First-principles data

With r2SCAN+SOC, we obtain for SnSi5C2Ge4 [P1] a density of states within about 0.4 eV of the Fermi energy of 0.166 states/eV per atom.

With DD-r2SCANH, we obtain for Ca4PBr5 [C2/m] a calculated largest spacing between adjacent energy levels near the Fermi level of 4.090 eV and a calculated electronic gap between occupied and empty levels of 4.090 eV.